r2SCAN run on InGaZnO₄ (amorphous, low density, 5.24 g/cm³), O atom (neighbours Ga at 1.95 Å (which has 5 O), In at 2.17 Å (6 O), In at 2.19 Å (5 O), In at 2.20 Å (4 O); 3.11 Å from the defect) at an O vacancy holding one H (charge 0; as H on metal; the missing O was bonded to 1 In, 1 Ga and 1 Zn; nearest metals Zn at 2.1 Å, Ga at 2.2 Å, In at 2.3 Å, Zn at 2.8 Å and In at 3.0 Å) (remark: a learned potential made the glass; this form is never the stable one in HSE06) finished: s contribution to the local spin moment in the PAW sphere = 0.008 electrons, p-orbital spin population in the atom's PAW sphere = 0.051 electrons